Computed values

Calculations on LaAg2Sn2 (I4/mmm) with PET-OMAD-S (machine-learned potential) yield a formation energy per atom of -0.46 eV per atom.